Simulation summary

We ran PBEsol on Se(B) (3-fold site) in Fe2UB6 (Immm, No. 71) (1/18 substitution) and found that its density of states N(E) averaged over approximately EF ± 0.4 eV is 0.801 states/eV per atom, its spin polarization near EF is 15.19 %, its total spin moment per cell is 3.533 Bohr magnetons and its highest spin magnetic moment among all atomic sites is 0.999 Bohr magnetons.